Calculated properties

At the r2SCAN level, Ru$_{2}$IrO$_{6}$ in P321 shows a B$_{0}$ of 250 GPa.
At the r2SCAN level, Mg$_{3}$Sb in I4/mmm shows a ħω_p (intraband, unscreened) of 5.18 eV, a lowest plasmon frequency of 13.03 eV, a plasmonic quality factor −ε$_{1}$/ε$_{2}$ at 633 nm of 0.27, a solar absorptance of an opaque sample of 35 %, a visible light transmittance of a 10 nm film of 19 % and a spectral width of the indefinite-permittivity range of 0.00 eV.
At the r2SCAN level, SrIn$_{2}$Ge$_{2}$ in P$\bar{3}$m1 shows a resistivity × MFP, worst axis of 187 ×10⁻¹⁶ Ω m².
According to r2SCAN, Nd$_{5}$Si$_{3}$C in P6$_{3}$/mcm has a mass density of 5.98 g/cm³.
According to r2SCAN, Ca$_{2}$Ni$_{3}$RhSn$_{4}$ in P$\bar{4}$m2 has an average Bader volume of Ca of 14.3 Å³, an average Bader volume of Ni of 17.8 Å³, an average Bader volume of Rh of 22.6 Å³ and an average Bader volume of Sn of 23.8 Å³.
At the r2SCAN level, UNi$_{2}$B$_{2}$C in I4/mmm shows a shear modulus G of 88.6 GPa, a Young's modulus of elasticity of 231 GPa, a lateral contraction ratio ν of 0.31, a mass density of 10 g/cm³, a K of 197 GPa and an elastic anisotropy (universal index) of 0.27.
According to r2SCAN, Be2GeSiAs4 in I-4 has an elastic tensor component C$_{16}$ of 0.3 GPa.
According to r2SCAN, La$_{2}$AgF$_{8}$ in C2/m has an electron effective mass along b of 5.6 m0 and an electron effective mass along the a axis of 12 m0.